Calculated properties

* Ce4RuPt3 (space group #25): r2SCAN resistivity times mean free path along worst axis 21.4 ×10⁻¹⁶ Ω m², spin polarisation of current -43 %
* IrSb2 (space group #58): r2SCAN resistivity times mean free path along worst axis 34.0 ×10⁻¹⁶ Ω m²
* IrAl2 (space group #63): r2SCAN resistivity times mean free path along worst axis 62.4 ×10⁻¹⁶ Ω m²
* Sr4PtAg (space group #15): r2SCAN resistivity times mean free path along worst axis 47.0 ×10⁻¹⁶ Ω m²
* MnPt15In4 (space group #123): r2SCAN resistivity times mean free path along worst axis 18.4 ×10⁻¹⁶ Ω m², spin polarisation of current 2 %
* ScNiRuIn (space group #47): r2SCAN resistivity times mean free path along worst axis 39.3 ×10⁻¹⁶ Ω m²
* YAgGa3 (space group #119): r2SCAN resistivity times mean free path along worst axis 31.7 ×10⁻¹⁶ Ω m²
* Rh3Ga (space group #44): r2SCAN resistivity times mean free path along worst axis 11.5 ×10⁻¹⁶ Ω m²
* NiPd4Au3 (space group I4/mmm): r2SCAN resistivity times mean free path along worst axis 12.6 ×10⁻¹⁶ Ω m², spin polarisation of current 32 %
* Au2Zn4Ga (space group C2/m): r2SCAN resistivity times mean free path along worst axis 14.9 ×10⁻¹⁶ Ω m²
* Pd6Au3Al (space group #11): r2SCAN resistivity times mean free path along worst axis 16.3 ×10⁻¹⁶ Ω m²
* Ni6CuB2 (space group #71): r2SCAN resistivity times mean free path along worst axis 19.9 ×10⁻¹⁶ Ω m²